Calculated properties

compound  symmetry  system  method  remark  result
α-quartz SiO2(0001) with 9.7 geminal silanols per nm²  -  etch step (*O)SiF3 + H2(g) → *OH + SiHF3(g) (H2 breaking the last Si-O back bond; once the site has reacted with 1 HF), 1.44 nm² cell  r2SCAN+rVV10  not checked against measurements  ΔE_ads prior to reaction (< 0 when bound) -0.10 eV; ΔE_rxn with reactants and products at infinite separation 1.15 eV; energy change on forming the adsorbed products from the separated reactants 0.71 eV; desorption energy of the gas-phase product 0.44 eV
Cu2O  Pn-3m  Na diffusing interstitially, path: the lowest for long-range travel, charge +1  DFT (r2SCAN)  it may have changed its form; not checked against measurements  Em at -2% biaxial (001) in-plane strain, most favourable orientation 0.051 eV